Calculated properties

PBEsol on r2SCAN geometries gives V_Ti in a-Ti42C17N41 (averaged over sites) (remark: not checked against measurements; a learned potential made the glass; sites were chosen for an easy hop of the host's atom) a barrier for a nearby titanium atom to jump into the vacant site of 1.37 eV.